1. Si(CH3)2 adsorbed on W(110): rev-vdW-DF2 d_min(Si–W), adsorbate Si to surface W 2.56 Å, d_min(C–W), adsorbate C to surface W 2.60 Å, max. C-H bond length (adsorbate) 1.13 Å, max. C-Si bond length (adsorbate) 1.97 Å